Computed values

Formula & System & Functional & Remark & Energy relative to the bulk rutile (P42/mnm) phase and free NH3 and H2O at 0 K [meV per cation] \\
\hline
unsupported (001) slab of rutile TiO₂ (space group P42/mnm) containing 10 cation layers & 2×2 periodicity, 4 × (oxygen exchanged for NH) on each of the two faces per 84 Å² cell & PBEsol on r²SCAN+rVV10 geometries & not checked against measurements; these methods wrongly put other TiO2 phases below rutile & 531.5 \\